{"compound": "CaB3O4(OH)3·H2O", "space_group": "P21/c", "method": "r²SCAN shifted to the HSE06 gap", "refractive index n at 27° from [100] (λ = 589 nm)": 1.58, "refractive index along the b axis at 589 nm": 1.59, "589 nm refractive index for polarization 49° off the c-axis": 1.62, "expt.": "refractive index = 1.592 (colemanite, at 589 nm)"}
{"compound": "MgCdSi2P4", "space_group": "I-4", "method": "r²SCAN shifted to the HSE06 gap", "refractive index at 589 nm (E ⊥ c)": 3.20, "n (E ∥ c, λ = 589 nm)": 3.19}
{"compound": "Cs4CuAuAs2", "space_group": "C2/m", "method": "r²SCAN+rVV10 shifted to the HSE06 gap", "refractive index along the b axis at 589 nm": 2.59, "refractive index at 589 nm for light polarized almost perpendicular to the bc plane": 3.15, "589 nm refractive index for polarization 9° off the c-axis": 3.66}
{"compound": "CoPS", "space_group": "Pca21", "method": "r²SCAN shifted to the HSE06 gap", "refractive index na at 589 nm": 4.40, "refractive index along the b axis at 589 nm": 4.42, "n (E ∥ c, λ = 589 nm)": 4.40}